Calculated properties

Zn₂V₃O₈ (space group P6₃mc, #186); HSE06; HSE06 Young's modulus 133 GPa; modulus of rigidity from HSE06 49 GPa; bulk modulus B 166 GPa
ZnGeSb2 (space group P21/c), (001) surface; r2SCAN+rVV10; surface energy 0.45 J m⁻²
K₁₄LaTcSi₄O₂₀ (space group I4̄, #82); r²SCAN; atomic volume 17.0 Å³ per atom
NdFeSi (space group P4/nmm, #129); r²SCAN (remark: 4f moments left out); magnetization M 0.00 Bohr magnetons per atom; vs measured: saturation moment per atom 0.467 μB (PbFCl type)
Mo(N₃)₂ (space group P3̄m1, #164); PBEsol; heat of formation 0.48 eV per atom
Ti2RuOs (space group Fm-3m); r²SCAN; D_calc 11.06 g/cm^3; E_hull (compound itself excluded from the hull) -3 meV atom⁻¹; atomization energy per atom 6.77 eV per atom; density of states at the Fermi level 0.19 per eV per atom
CoPd₃ (space group P6̄m2, #187), double counting: fixed, bands: pbesol, kelvin: 600; PBEsol+DMFT at 600 K with a fixed double counting, paramagnetic; paramagnetic DMFT band gap 0.0 eV; DMFT long-time local moment along one axis in the paramagnetic state, maximum over sites 1.87 Bohr magnetons; max. local √⟨m_z²⟩ (DMFT) 2.07 Bohr magnetons
TiV2C2 (space group Immm); r2SCAN+DMFT at 600 K with a fixed double counting, paramagnetic; paramagnetic DMFT band gap 0.0 eV; correlation-induced mass enhancement calculated with DMFT 1.18; max. local √⟨m_z²⟩ (DMFT) 1.74 Bohr magnetons; DMFT long-time local moment along one axis in the paramagnetic state, maximum over sites 0.07 Bohr magnetons
Lu₂CuFeO₅ (space group P6̄m2, #187); r2SCAN+U; maximum atomic magnetic moment μ_max 3.85 Bohr magnetons; E(lowest non-FM order) − E(FM) -177.6 meV per magnetic atom
CdZnS2 (space group Pmc21), (130) surface; r²SCAN; surface energy 0.45 J m⁻²
YNiZn₄ (space group Cccm, #66); r²SCAN; magnetization M 0.00 Bohr magnetons per atom
LiFeAlTe₄ (space group Pc, #7); r²SCAN; D_calc 4.73 g/cm^3; E_hull (compound itself excluded from the hull) 178 meV atom⁻¹; atomization energy per atom 3.05 eV per atom; density of states at the Fermi level 0.32 per eV per atom
tetragonal BaFe₂As₂ (space group I4/mmm, #139), (103) face; PBEsol; surface energy 0.92 J m⁻²
Li2AgO2 (space group Immm); r²SCAN; D_calc 4.61 g/cm^3; E_hull (compound itself excluded from the hull) 55 meV atom⁻¹; atomization energy per atom 3.62 eV per atom
Nb₃Mn₃GeSiB (space group P6̄, #174), double counting: fixed, bands: pbesol, kelvin: 600; PBEsol+DMFT at 600 K with a fixed double counting; proportion of states on the magnetic ions at the poorer edge of the DMFT band gap, defined as 0 if the gap is absent or set by a broad band 0.00 %
KCaCl₃F₁₈ (space group P3, #143); r²SCAN; D_calc 2.45 g/cm^3; E_hull (compound itself excluded from the hull) 63 meV atom⁻¹; atomization energy per atom 2.26 eV per atom